Computed values

- FrBi4F13 in I-4: r2SCAN mean net atomic charge of Fr from Bader analysis 0.96 e, mean net atomic charge of Bi from Bader analysis 2.26 e, mean net atomic charge of F from Bader analysis -0.77 e
- SnFrBr3 in Pm-3m: r²SCAN with spin–orbit coupling SOC-induced valence-band spin splitting 0.00 meV, valence-band spin-splitting constant 0.00 eV Å, SOC-induced conduction-band spin splitting 0.00 meV, conduction-band spin-splitting coefficient α 0.00 eV Å
- Ni8Ge2Sb in C2/m: r2SCAN mean net atomic charge of Ni from Bader analysis -0.07 e, mean net atomic charge of Ge from Bader analysis 0.14 e, mean net atomic charge of Sb from Bader analysis 0.26 e
- ZnGaAlTeSe3 in P1: r²SCAN+rVV10 electron effective mass m* 0.27 mₑ